Computed values

Task: estimate the r2SCAN+U result for Cu3(TeO3)Cl3 in P-1, no. 2.
Answer: nearest neighbours (O–Te) 1.89 Å, nearest neighbours (Cu–O) 1.93 Å and nearest neighbours (Cu–Cl) 2.28 Å